First-principles data

formula; space group; functional; result
RuIrPd2 intermetallic; No. 160; r²SCAN; "permittivity at 633 nm (ε1) -17; permittivity at 633 nm (ε2) 34"
ordered Sr2.5Ca0.5Sb2; No. 12; r²SCAN+rVV10; "mean Bader basin volume (Sr) 23.0 Å³; mean Bader basin volume (Ca) 17.9 Å³; mean Bader basin volume (Sb) 61.3 Å³"
HfTiCuAu intermetallic; No. 99; r²SCAN; "plasma frequency 4.20 eV; rms Fermi velocity 4.50 ×10⁵ m/s; resistivity times mean free path 13.3 ×10⁻¹⁶ Ω m²; lowest plasma frequency 3.48 eV; highest plasma frequency 4.52 eV; resistivity times mean free path along best axis 11.4 ×10⁻¹⁶ Ω m²"
CaHgSn intermetallic; No. 194; HSE; calculated band gap with spin-orbit coupling 0.00 eV
BaFeZnGa2 intermetallic; No. 123; r²SCAN; "wavelength (dip in reflectance) 560 nm; reflectance (dip in reflectance) 49 %"
ZrTaB3 (zirconium tantalum boride); No. 63; r²SCAN; "absorption of a small sphere in water (400 to 700 nm) 13 μm²/μm³; absorption of a small sphere in water (700 to 1350 nm) 5.0 μm²/μm³"
Li3NiMn3O8 (lithium nickel manganese oxide); No. 2; r²SCAN+U; "electron mass (at 24° from the normal to the ab plane) 0.92 m_e; electron mass (at 4° from a) 1.4 m_e; electron mass (at 13° from [1−11]) 1.6 m_e"
Ba2Sr(AsO4)2; R-3m; r²SCAN shifted to the HSE06 gap; "refractive index at 589 nm (across c) 1.80; refractive index at 589 nm (along c) 1.81"
Fe(AsF3)2(AsF6)2; P21/c; r²SCAN+U+rVV10; "shear modulus 10.1 GPa; Young's modulus 25.9 GPa; Poisson ratio 0.28; density 3.70 g/cm³; hydrostatic bulk modulus 18.5 GPa; universal anisotropy index 0.46"
YCrCl6; C2; r²SCAN with spin–orbit coupling; "magnetic anisotropy constant 0.0043 MJ/m³; magnetic anisotropy energy 0.0055 meV per magnetic atom; spin magnetisation 0.17 T"
(NH4)2C4O4; No. 12; r²SCAN+rVV10; calculated band gap 3.16 eV
cubic perovskite CsHgF3; Pm-3m; r²SCAN; bulk modulus 60 GPa